Simulation summary

Lu$_{2}$Zr$_{3}$O$_{9}$ (space group P$\bar{1}$); DFT (r2SCAN); heat of formation: -3.8 eV per atom
Na$_{3}$MoF$_{6}$ (space group P2$_{1}$/c); r2SCAN+U; heat of formation: -3.0 eV per atom
KInS$_{2}$ (space group R$\bar{3}$m); r2SCAN+rVV10; heat of formation: -1.2 eV per atom
ScRh$_{3}$H$_{2}$ (space group R3m); DFT (r2SCAN); heat of formation: -0.5 eV per atom
Hg$_{4}$BClF$_{3}$ (space group P1); r2SCAN+rVV10; heat of formation: -1.5 eV per atom
Na$_{2}$Zn$_{5}$Sc$_{2}$S$_{9}$ (space group P3m1); DFT (r2SCAN); heat of formation: -1.4 eV per atom
Rb2SrZnBi2 (space group R-3m); hybrid DFT (HSE06); heat of formation: -0.5 eV per atom
β-CrO(OH) (space group Pmn2$_{1}$); r2SCAN+U; heat of formation: -1.9 eV per atom [experiment: Cr2O3(H2O) (phase not stated): formation enthalpy = -358 kcal/mol (298 K)]
YSc$_{3}$Cu$_{2}$ (space group P4/mmm); DFT (r2SCAN); heat of formation: -0.1 eV per atom
LuTaN$_{2}$ (space group R3m); DFT (r2SCAN); heat of formation: -1.6 eV per atom
TcOsAl$_{2}$ (space group Fm$\bar{3}$m); DFT (r2SCAN); heat of formation: -0.4 eV per atom
MgAl3Te4I (space group P3m1); r2SCAN+rVV10; heat of formation: -0.7 eV per atom